Simulation summary

| compound | symmetry | system | method | remark | result |
|---|---|---|---|---|---|
| bare Rh(111) | - | surface Rh atom (bonded to H and 9 Rh, and to C of the adsorbate; 0.1 Å above the adsorbate-free surface's top heavy atom) beside intact adsorbed CH2, coverage 1.01 per nm² | RPBE ΔSCF on r2SCAN+rVV10 geometries | at best metastable, as a reacted form is lower | binding energy Eb of the rhodium 3d5/2 level with respect to the Fermi energy after calibration to one experimental line 307.12 eV; Rh 3d5/2 binding energy shift relative to the substrate peak -0.10 eV |
| amorphous Al2O3 with 7.2 OH per nm² | - | tricarbonyl(2,3-dimethylbutadiene)ruthenium adsorbed, 1.11 nm² cell | r2SCAN+rVV10 | not checked against measurements; one patch of a glass that a learned potential made; the slab has a lower form | non-dissociative adsorption energy (negative if bound) -0.98 eV |
| InGaZnO4 with an amorphous structure | - | O atom (bonded to 1 In and 2 Ga; 3.58 Å from the defect) at interstitial H (charge +1; as a hydroxyl; nearest metals Zn at 2.2 Å, Ga at 2.3 Å, In at 2.4 Å, In at 2.6 Å and Zn at 2.7 Å) | DFT (r2SCAN) | not checked against measurements; a learned potential made the glass; without the cell's charged background, about 0.2 eV higher per unit of positive charge; with the core hole its sign may differ | ΔEB(O 1s, initial state) with respect to the pristine-film O average 0.44 eV; defect-induced initial-state shift in the O 1s binding energy of the same atom 0.19 eV |
| low-k organosilicate glass (SiCOH) with a 1:3 CH3:Si ratio (Si30C10O55H30 supercell) | - | one He atom, static, min.-energy site, 1 cell, d(center–nearest atom) = 2.87 Å in pristine glass, min. contact d(He···H) = 2.88 Å | r2SCAN+rVV10 | the glass is a bond-switching model | harmonic vibrational frequency of the guest's highest mode with the glass atoms frozen 100 cm⁻¹; 2nd highest harmonic frequency of the guest (host atoms fixed) 80 cm⁻¹ |
| monoclinic HfO2 | P21/c | Al on Hf's site next to interstitial H, net spin 1 μB at charge +1 and 0 μB at charge 0 | hybrid DFT (HSE06) | the same atoms are lower as another defect; the host also self-traps holes; from an extrapolated curve; such barriers missed their lab check, and real ones can be far lower | height of the crossing point above the initial-state minimum in the configuration coordinate diagram, hole capture at q = 0 0.08 eV; Marcus barrier for valence-band hole capture by the 0 charge state 0.09 eV |
| gas-phase dissociation MgH(iPr)⁺ → MgH + iPr⁺ | - | - | ωB97M-V//ωB97X-D3(BJ) | not checked against measurements | fragmentation energy at 0 K 1.92 eV |
| amorphous SiO2 with 4.1 OH groups/nm² | - | O atom (in C6H15O3Si; bonded to C and Si; one of 2 alike) of the adsorbed product of the step O-H* + Si(OEt)4 → O-Si(OEt)3* + EtOH, at a coverage of 0.69/nm² | r2SCAN on r2SCAN+rVV10 geometries | one small patch, and a learned potential made the glass; the surface is metastable, as it has a lower form; the product may have lower forms | ground-state QTAIM charge of O -1.39 e; Bader charge of O with the core hole (hole charge included) -0.78 e; Bader electron gain ΔN of the adsorbate in response to core ionization (overestimates the transferred charge) 0.08; full span of initial-state O 1s XPS shifts within the set of like atoms (highest − lowest) 0.08 eV |
| Zr3Ga5 | Cmcm, no. 63 | geometry optimized at the r²SCAN level, axis convention b < a < c | DFT (PBEsol) | - | Sharvin conductance per unit area through the (111) plane 0.318 ×10¹⁵ S/m² |
| reaction Ru(chd)(CO)3* → Ru(cyclo[CH2CHCHCHCHCH])(CO)3* + H* on Ru(0001) precovered with 5.0 O per nm² | - | 1.59 nm² cell, chd: 1,3-cyclohexadiene | rev-vdW-DF2 | this method missed its lab check on clean surfaces' barriers; the barrier may be too high, as the path starts above the reactants' lowest state; it binds differently on the clean surface | transition-state energy relative to that on the clean surface, both referenced to the gas phase 1.33 eV |
| 4-layer stack of GaS in AbbA BccB AbbA BccB stacking | - | stacking notation starts at the bottom, capitals mark anions | rev-vdW-DF2 | not checked against measurements | in-plane lattice constant held at the single-layer value 3.600 Å; binding energy per interface between layers 15.89 meV/Å^2; electrostatic potential difference (vacuum above minus vacuum below) -15.6 mV; out-of-plane polarization P_2D (positive upward) -0.138 pC/m |
| 180° domain wall parallel to (10-10) in ZnS (wurtzite, P6_3mc) | - | zigzag-type domain wall, IDB* configuration, strained biaxially by +2% transverse to the polar axis | DFT (r2SCAN) | not checked against measurements | domain wall formation energy per unit area 130.3 mJ/m²; barrier to domain-wall propagation by one step, whole wall moving together 213.6 mJ/m²; polarization jump across the domain wall 121.1 μC cm⁻² |
| clean (110) surface of tungsten | - | reaction Mo(CO)6 → Mo(CO)5* + CO* at a full inhibitor layer of 1,2,4-triazole (bound by triazole → C2H3N3*; 2.7 per nm²), less one molecule per cell,, lateral cell area 1.48 nm², under 10 Pa of gas | transition-state theory on optB88-vdW//r2SCAN+rVV10 | not checked against measurements; an unconfirmed saddle; with estimated vibrations | Arrhenius activation energy referenced to the adsorbed state at 250 °C 0.73 eV; log10 of the first-order rate constant for reaction of the adsorbed species, in s⁻¹, at 250 °C 6.1; log10 of the rate constant of the reverse reaction in s⁻¹ at 250 °C 11.8; log10(r_fwd / s⁻¹) per site at 250 °C, reverse reaction neglected 4.1 |
| gaseous TiH4⁺ | - | doublet, rearranged, cation of: titanium tetrahydride | ωB97X-D3(BJ) | - | Hirshfeld charge on Ti 0.81 e; charge on each hydrogen atom by Hirshfeld partitioning 0.05 e; Ti Hirshfeld spin population 1.03; Hirshfeld ρs per H atom 0.00 |
| monolayer WS2 | - | etch step ClF3(g) → ClF2 (near the surface, with no covalent bond to it) + F (on 1 S), where the ClF2 is held as an anion (ClF3 breaking its Cl-F bond), supercell cross-section 1.39 nm² | r2SCAN+rVV10 | - | ZPE(TS) − ZPE(adsorbed reactant) -0.04 eV; zero-point energy difference, transition state minus isolated reactants -0.03 eV; ΔZPE for reactant adsorption 0.01 eV; change in zero-point energy from the separated reactants to the product 0.00 eV |
| Au3Cd | Pm-3m, no. 221 | r2SCAN-relaxed structure | hybrid DFT (HSE06) | - | ρ₀λ figure of merit in the constant-mean-free-path approximation 8.88 ×10⁻¹⁶ Ω m² |
| monoclinic zirconia | - | hydrogen atom occupying an oxygen lattice site, threefold-coordinated O site, +1 charge state, free-carrier scattering neglected, defect concentration 1×10²⁰ cm⁻³ | PBEsol (partly with r2SCAN force constants) + T-matrix and Boltzmann transport | the same calculation in r2SCAN missed its lab check on dopants that give free carriers; the defect's scattering is probably a little low; the host's anharmonic force constants fit less well than usual | average inverse relaxation time for phonon-defect scattering at 1.5 THz (force-constant change ΔK only) 0.56 ns⁻¹; average inverse relaxation time for phonon-defect scattering at 2 THz (force-constant change ΔK only) 1.9 ns⁻¹; average inverse relaxation time for phonon-defect scattering at 3 THz (force-constant change ΔK only) 14 ns⁻¹; average inverse relaxation time for phonon-defect scattering at 4 THz (force-constant change ΔK only) 40 ns⁻¹; average inverse relaxation time for phonon-defect scattering at 6 THz (force-constant change ΔK only) 64 ns⁻¹; average inverse relaxation time for phonon-defect scattering at 8 THz (force-constant change ΔK only) 80 ns⁻¹ |
| N2O on clean Si(100)-p(2×2) with buckled dimers | - | coverage 0.85 per nm², reacted: split into N2 (unbound) and O (on Si), 1 N-O bond opened | RPBE-D3//r2SCAN+rVV10 | the same calculation in r2SCAN+rVV10 missed its lab check; other products may be lower | reactive adsorption energy relative to the gas-phase molecule (negative = exothermic) -3.75 eV |
| gaseous MoSCl3 | - | name: trichlorosulfidomolybdenum | B2GP-PLYP-D3(BJ)//ωB97X-D3(BJ) | not checked against measurements | vertical ionization energy 7.95 eV; ionization energy (adiabatic) 7.86 eV; EA (vertical) 2.50 eV; EA_ad 2.90 eV |
| Si(CH3)(OC(CH3)(CHC(CH3)(O)))/Cu(111) | - | - | RPBE//rev-vdW-DF2 | the same calculation in rev-vdW-DF2 missed its lab check | E_form using CH4, SiH4, H2O and H2 gases as references 7.18 eV |
| the gas-phase abstraction TaBr5 + SiH3 → TaBr4 + SiH3Br | - | - | r2SCAN-D4//ωB97X-D3(BJ) | the same calculation in ωB97M-V missed its lab check on transition metals' reaction enthalpies; strong spin-orbit coupling is left out | enthalpy change of the reaction at 298 K -93.7 kJ mol⁻¹ |
| LaF3(0001) | - | reaction La* + 3 F* + TMEDA(g) → La vacancy + LaF3(TMEDA)(g) (TMEDA = tetramethylethylenediamine) at a top La atom (originally bonded to 9 F), 1.33 nm² cell | r2SCAN+rVV10 | not checked against measurements | total reaction energy per atom removed 4.48 eV |
| decomposition of adsorbed COOH to adsorbed CO and adsorbed OH on the Ir(211) surface | - | - | rev-vdW-DF2 | not checked against measurements | ΔEr (each adsorbed species calculated separately) -1.00 eV |
| elementary step MoI4(ads) + Si(ads) → MoI3(ads) + SiI(ads) on tetragonal MoSi2(112) with Si termination | - | - | harmonic transition-state theory on optB88-vdW//rev-vdW-DF2 | the same calculation in rev-vdW-DF2 missed its lab check on barriers; the surface itself rearranges; a lower path, on which other bonds change too, may exist | log10 of the reverse rate coefficient in s⁻¹ per surface site at 300 °C, for unit coverages of the reacting species -5.9 |
| isolated neutral C–S atom pair | - | lowest electronic state identified | scalar-relativistic r2SCAN | - | E(HOMO) at a distance of 0.8 Å -3.61 eV; E(HOMO) at a distance of 0.9 Å -4.69 eV; E(HOMO) at a distance of 1 Å -5.43 eV; E(HOMO) at a distance of 1.1 Å -5.97 eV; E(HOMO) at a distance of 1.2 Å -6.43 eV; E(HOMO) at a distance of 1.3 Å -6.86 eV |
| bare GaAs(110) | - | surface As atom (bonded to 3 Ga, and to Si of the adsorbate; 0.4 Å below the adsorbate-free surface's top heavy atom) beside reacted SiH2Cl2 (split into ClH2Si (on As) and Cl (on Ga)), coverage 0.74 per nm² | PBEsol ΔSCF on r2SCAN+rVV10 geometries | its lab check passed, but had no case like this; other products may be lower | As 3d5/2 binding energy shift relative to the substrate peak 0.47 eV |
| transformation of H3PO4 + SiH2(SiH3)2 into P(O)(OH)2(OSiH(SiH3)2) + H2 with H2O as the solvent | - | un-ionized molecules at 1 M in pure water, without explicit solvation | DLPNO-CCSD(T)/CBS//B3LYP-D4 plus ωB97M-V/SMD solvation | checked against only a few measurements | free energy of reaction ΔGr (T = 25 °C) -38.8 kJ mol⁻¹ |
| gaseous MoSCl2⁺ | - | doublet, cation of: dichlorosulfidomolybdenum | ωB97X-D3(BJ) | - | Hirshfeld charge on Mo 0.82 e; Hirshfeld charge on S 0.12 e; charge on each chlorine atom by Hirshfeld partitioning 0.03 e; Mo Hirshfeld spin population 1.02; S Hirshfeld spin population -0.10; Hirshfeld ρs per Cl atom 0.04 |
| clean (110) surface of molybdenum | - | reaction Mo(CO)6 → Mo(CO)6* (between the inhibitors) at a full inhibitor layer of 2,2,6,6-tetramethyl-3,5-heptanedione (enol) (bound by Hthd → C11H19O2* + ½ H2; 1.3 per nm²), lateral cell area 1.54 nm², under 10 Pa of gas | transition-state theory on r2SCAN+rVV10 | not checked against measurements; from a constrained structure, not a true saddle; the top may be a constrained point on the way into the layer; with estimated vibrations | log10(A / s⁻¹) for the reaction from the adsorbed state at 250 °C 13.5; log10 of the first-order rate constant for reaction of the adsorbed species, in s⁻¹, at 250 °C 11.9 |
| isolated neutral Ne–La atom pair | - | lowest electronic state found, unrestricted calculation | scalar-relativistic r2SCAN | - | ⟨S²⟩ value at R = 1.8 Å 0.93; ⟨S²⟩ value at R = 2 Å 1.51; ⟨S²⟩ value at R = 2.2 Å 1.53; ⟨S²⟩ value at R = 2.4 Å 1.56; ⟨S²⟩ value at R = 2.6 Å 1.57; ⟨S²⟩ value at R = 2.8 Å 3.75 |
| pristine anatase TiO2(101) | - | ordered monolayer of the carboxylic acid C3H6O2 (R-COOH → RCOO* + H*, R = ethyl, H* on a surface anion), 5.17 molecules/nm², 2 per cell | r2SCAN+rVV10 on rev-vdW-DF2 geometries | this kind of calculation missed its lab check; such changes were mostly too negative; protons moved, so the layer isn't quite the equation's product | coating-induced work function change Δφ from the vacuum level shift under flat-band conditions -1.75 eV |
| pristine (111) facet of Ag | - | ordered monolayer of the thiol C10H5F17S (R-SH → RS* + ½ H2, R = 1H,1H,2H,2H-perfluorodecyl), 3.47 molecules/nm², 1 per cell | optB88-vdW on rev-vdW-DF2 geometries | not checked against measurements; without the metal adatoms that real thiolates bind | monolayer formation energy per molecule from the uncoated substrate and the vapor (negative values favorable) -1.91 eV |
| Ti substituting for one Si atom at a depth of 1.9 Å in Co/Si-terminated CoSi2(110) | - | - | BEEF-vdW on rescaled rev-vdW-DF2 geometries | the same calculation in rev-vdW-DF2 missed its lab check on pure metals | E_sub (Ti replacing Si, solid Ti and Si as references) -0.33 eV; energy of segregation from the corresponding site 3.8 Å deep to this site (negative if favorable) -0.08 eV |